Compound & Symmetry & System & experiment & Functional & Result \\
\hline
trigonal Hf$_4$VS$_9$Te & P3m1 & fixed Hf$_4$ZrS$_9$Te cell & - & rev-vdW-DF2 & average nearest-neighbor distance ⟨d$_{NN}$⟩ 2.547 Å; mean distance d$_{avg}$ of the 6 nearest atoms from the V site 2.455 Å \\
monoclinic C$_{32}$H$_{16}$O$_6$ & P2$_1$/c & at 1 GPa & - & r2SCAN+D3(BJ) & d$_{max}$ from C to its first coordination shell 1.472 Å \\
monoclinic Y$_3$Lu$_3$Ta$_2$O$_{14}$ & C2 & - & - & r2SCAN & V/N 13.1 Å³/atom \\
rhombohedral lanthanum chromite & - & under biaxial strain of -1.5% in the (10$\bar{1}$0) plane & unstrained LaCrO3 (orthorhombic perovskite, Pnma): ordered moment = 2.5 μB (for Cr, neutron diffraction) & PBEsol & maximum local spin moment 2.509 Bohr magnetons; strain energy per atom 5.391 meV per atom; mean in-plane stress (negative in compression) -4.965 GPa \\